{"formula": "HfSeTe", "sg": "P3m1, #156", "case": "+1.2% uniaxial strain along [11-20]", "xc": "rVV10", "minimum optical phonon frequency ω_min at the Γ point (imaginary modes negative) [cm-1]": 17.09}